First-principles data

## Ru (P6_3/mmc, no. 194), substitutional Te atom (Te_Ru)
PBEsol + defect scattering theory results
direction-averaged residual resistivity per atomic percent in the dilute limit: 8.84 μΩ cm per at.%

## Ag (Fm-3m), interstitial Cl
RPBE + defect scattering theory results
residual resistivity per atomic percent in the dilute limit: 7.03 μΩ cm per at.%